We ran r²SCAN+rVV10 on the reaction C2H3O2* + H2O → AcOH + OH* at a full inhibitor layer of acetic acid (bound by AcOH + OH* → C2H3O2* + H2O; 3.4 per nm²) on amorphous SiO$_2$ film surface with an areal OH density of 4.1/nm² (1.45 nm² cell) (remark: one patch of a glass that a learned potential made; the slab has a lower form) and found that its length of the new O-Si bond in the product is 1.62 Å.